Calculated properties

At the MACE-MPA-0 (machine-learned potential) level, lithium aluminum oxide (Aem2) shows an energy relative to the ordered I-42d structure of 89.06 meV/atom.

At the PET-MAD-S 1.6 (machine-learned potential) level, MoNiAg2Al6 (Amm2) (-1% uniaxial strain along [100]) shows a V/N of 15.0 Å³/atom.